When a neutral Bi vacancy in a sheet of CaBi2S4 (28-atom cell) is calculated with GGA-PBEsol (remark: doubtful), the electron affinity χ is 5.36 eV. We ran HISS+SOC on a (110)-oriented surface of InGa2Sb3 in Cmc2_1 (13.0 Å slab) and found that its theoretical direct band gap is 1.373 eV. We ran HLE17 on a (0001)-oriented surface of MnCo3 in R-3m (15.8 Å slab) (remark: doubtful: the result may owe much to the strain of another method's geometry) and found that its largest atomic spin magnetic moment is 3.819 Bohr magnetons. We ran HSE06 hybrid DFT on a neutral Ta vacancy (site 1 of 3) in TiTa3Mo4 in P4/mmm (32-site supercell) and found that its DOS within ~0.4 eV of E_F is 0.749 states/eV per atom.